Calculated properties

crystal  space group  system  functional  remark  result
wurtzite GaN  P63mc  Ca on Ga's site next to Cd on Ga's site, charge -1, spin 1/2, about Cs symmetry, nucleus: Ga with 4 N at 1.94 to 1.96 Å, 3.34 Å from the atom with the most spin  r²SCAN on HSE06 geometries  -  quadrupole coupling eQVzz/h of ⁶⁹Ga 3.96 MHz; net spin on the atom (in its Voronoi cell) -0.002 electrons
monoclinic gallium sesquioxide  -  pair made of an O-site vacancy and a Ca atom occupying a Ga lattice site, charge +2, spin 1/2, on the Ga site with 4 O at a mean 1.84 Å and the O site with 3 Ga at a mean 1.91 Å, about C1 symmetry, nucleus: Ga with 6 O at 1.92 to 2.08 Å, 2.06 Å from the atom with the most spin  PBEsol on HSE06 geometries  the sign means little, as η is near 1  quadrupole coupling eQVzz/h of ⁶⁹Ga -10.3 MHz
α-quartz SiO2  P3221  Ga on Si's site next to interstitial Cu, charge -1, spin 1/2, about C1 symmetry, nucleus: Ga with 4 O at 1.77 to 1.85 Å, part of the defect, 2.82 Å from the atom with the most spin  r²SCAN on HSE06 geometries  this charge is never the stable one  quadrupole coupling eQVzz/h of ⁶⁹Ga 25.6 MHz; net spin on the atom (in its Voronoi cell) 0.002 electrons
θ-aluminum(III) oxide  C2/m  pair made of a N atom occupying an O lattice site and a Ga atom occupying an Al lattice site, charge 0, spin 1/2, on the Al site with 4 O at a mean 1.77 Å and the O site with 3 Al at a mean 1.79 Å, about C1 symmetry, nucleus: Ga with 3 O at 1.82 to 1.86 Å and 1 N at 1.85 Å, part of the defect, 1.85 Å from the atom with the most spin  DD-PBE0 on HSE06 geometries  -  quadrupole coupling eQVzz/h of ⁶⁹Ga 21.4 MHz; net spin on the atom (in its Voronoi cell) 0.000 electrons
indium gallium zinc oxide  P2/m  Tc atom occupying a Ga lattice site, Ga and Zn ordered in rows, charge +1, spin 3/2, about Cs symmetry, nucleus: Ga with 4 O at 1.88 to 1.91 Å, 3.2 Å from the atom with the most spin  hybrid DFT (HSE06)  -  quadrupole coupling eQVzz/h of ⁶⁹Ga -10.3 MHz; field-gradient asymmetry η 0.51; net spin on the atom (in its Voronoi cell) 0.009 electrons; net s spin on the atom (in its PAW sphere) 0.005 electrons; net p spin on the atom (in its PAW sphere) 0.004 electrons
cubic diindium trioxide  -  pair made of a N atom occupying an O lattice site and a Ga atom occupying an In lattice site, charge +3, spin 1, on the In site with 6 O at a mean 2.19 Å, about C1 symmetry, nucleus: Ga with 4 O at 1.89 to 1.97 Å and 1 N at 2.06 Å, part of the defect, 2.06 Å from the atom with the most spin  r²SCAN on HSE06 geometries  the ground state is unsure  quadrupole coupling eQVzz/h of ⁶⁹Ga 48.8 MHz; net spin on the atom (in its Voronoi cell) 0.042 electrons